Calculated properties

HSE06 gives O substituting for F in Fr2RbLuF6 (space group Fm-3m) (1 in 18) an a-axis length of 9.750 Å, an avg. dopant–NN distance of 2.223 Å and a relative change in volume per atom of 0.651 %.
r2SCAN predicts that Te substituting for Se (site 1 of 3) in Hg2Zn6S5Se3 (space group R3m) (1 in 9) has an a-axis length of 3.969 Å, a c-axis length of 79.05 Å, an average of the 4 shortest interatomic distances from the doping site of 2.581 Å and a relative change in volume per atom of 1.076 %.
r2SCAN predicts that Ti8C4NO3 (space group R-3m) has an a-axis length of 6.053 Å and a c-axis length of 15.02 Å.
HSE06 predicts that BaSrO2 (space group P4/mmm) has an a-axis length of 3.793 Å, a c-axis length of 5.358 Å, a mass per unit volume of 5.536 g/cc, an average nearest-neighbour interatomic distance of 2.679 Å and an average distance from O to its 6 nearest neighbors of 2.681 Å.
r2SCAN gives ordered Ba0.75Ca0.25F2 (space group I4/mmm) an a-axis length of 6.015 Å and a c-axis length of 11.97 Å.
r2SCAN gives La4N2Se3 (space group C2/c) an a-axis length of 13.39 Å, a lattice parameter b of 10.38 Å, a c-axis length of 6.624 Å and a conventional unit cell angle β of 90.15 °.
r2SCAN gives the Na_V defect in B2 VRu (space group Pm-3m) (1-in-16 replacement) an a-axis length of 2.992 Å, an average of the 8 shortest interatomic distances from the doping site of 2.664 Å and a relative change in volume per atom of 0.566 %.
PBEsol predicts that Ni2PbPtO6 (space group R3) has an a-axis length of 5.233 Å and a c-axis length of 13.91 Å.
r2SCAN gives CsNa2Bi (space group P-3m1) an a-axis length of 5.611 Å and a c-axis length of 11.56 Å.
r2SCAN gives Ag15HgAl8 (space group C2/m) an a-axis length of 10.02 Å and a c-axis length of 7.717 Å.
r2SCAN gives Sb substituting for Ge in Cs2GeP2 (space group Ibam) (1 in 6) an a-axis length of 7.553 Å, a lattice parameter b of 14.39 Å, a c-axis length of 6.499 Å, an average of the 4 shortest interatomic distances from the doping site of 2.598 Å and a relative change in volume per atom of 1.852 %.
r2SCAN predicts that the Pd_Rh defect in Ca2Rh3P (space group R-3m) (1-in-12 replacement) has an a-axis length of 5.493 Å, a c-axis length of 11.57 Å, an average of the 12 shortest interatomic distances from the doping site of 2.870 Å and a relative change in volume per atom of 0.569 %.
r2SCAN gives Ga5P4Sb (space group I-4) an a-axis length of 8.820 Å, a c-axis length of 5.584 Å, a mass per unit volume of 4.543 g/cc, an average nearest-neighbour interatomic distance of 2.389 Å and a shortest interatomic distance of 2.363 Å.
r2SCAN gives Pt3Ni4 (space group R-3m) an a-axis length of 2.660 Å, a c-axis length of 44.72 Å, a mass per unit volume of 14.91 g/cc, an average nearest-neighbour interatomic distance of 2.528 Å and a shortest interatomic distance of 2.458 Å.
r2SCAN gives the Cu_Cr defect in Cr3Si (space group Pm-3n) (1-in-24 replacement) an a-axis length of 4.486 Å, an average of the 14 shortest interatomic distances from the doping site of 2.620 Å and a relative change in volume per atom of 0.409 %.
r2SCAN predicts that CaYNi4Si4 (space group Cmmm) has an a-axis length of 5.591 Å, a lattice parameter b of 5.613 Å and a c-axis length of 9.539 Å.